compound & case & method & remark & energy of the heaped or upright form less the flat-lying form [eV] \\
\hline
6-atom iron cluster on the (111) surface of platinum & prior to any reaction with the substrate & r2SCAN+rVV10 & this method missed its lab check; includes a change of the slab's own moment & 0.91 \\